At the PBEsol level, ordered Hf₀.₈Ti₀.₂Zn in No. 123 shows a bulk modulus B of 127 GPa.
At the PBEsol level, ZnGa₂S₂TeSe in No. 1 shows a bulk modulus B of 43 GPa.
At the SevenNet-l3i5+D3(BJ) (machine-learned potential) level, BaPbTiSnO₆ in No. 47 shows a bulk modulus B of 159 GPa.
According to PET-MAD-S 1.6 (machine-learned potential), La₂Cu₂GeSn in No. 187 has a bulk modulus B of 67 GPa.
According to PET-OMat-S (machine-learned potential), Y₂Rh₂Zn in No. 15 has a bulk modulus B of 94 GPa.
At the HSE06 level, Co₄ZrNbGe₄ in No. 65 shows a bulk modulus B of 192 GPa.
According to PBEsol, Zn₃S₂Te in No. 186 has a bulk modulus B of 65 GPa.
According to PBEsol, La2RhNiB2N2 in P-4m2 has a bulk modulus B of 176 GPa.
According to PBEsol, Pd₇Cu₄In in No. 2 has a bulk modulus B of 179 GPa.
At the PBEsol level, ordered Ta₀.₂₅Nb₀.₇₅P in No. 8 shows a bulk modulus B of 207 GPa.
At the r²SCAN level, CsCuF₃ in No. 140 shows a bulk modulus B of 36 GPa.
According to PBEsol, BaPdGa in No. 194 has a bulk modulus B of 52 GPa.
At the PET-OMat-S+D3(BJ) (machine-learned potential) level, Zn₃Cd₂HgTe₆ in No. 8 shows a bulk modulus B of 43 GPa.
At the PBEsol level, BeZn₃Te₂S₂ in No. 35 shows a bulk modulus B of 65 GPa.
At the PET-OMat-S (machine-learned potential) level, VMn₂As in No. 225 shows a bulk modulus B of 228 GPa.
According to PET-OMAD-S (machine-learned potential), LuLi₅ in No. 12 has a bulk modulus B of 17 GPa.
At the PBEsol level, IrBiP in No. 14 shows a bulk modulus B of 145 GPa.
At the HSEsol level, NaLiB₂C₂ in No. 25 shows a bulk modulus B of 154 GPa.
According to PET-OMAD-S (machine-learned potential), Ag2ZnSiSe2Te2 in Fmm2 has a bulk modulus B of 53 GPa.
According to r²SCAN, YAuGe in No. 36 has a bulk modulus B of 100 GPa.
According to PBEsol, MgCd₃S₃Se in No. 47 has a bulk modulus B of 80 GPa.
At the PET-OMAD-S (machine-learned potential) level, TiNb₅Ta₂C₆ in No. 38 shows a bulk modulus B of 248 GPa.
According to SevenNet-l3i5 (machine-learned potential), Fe3Co2Pt in P-3m1 has a bulk modulus B of 231 GPa.
At the r²SCAN level, NiAuBi₃ in No. 11 shows a bulk modulus B of 52 GPa.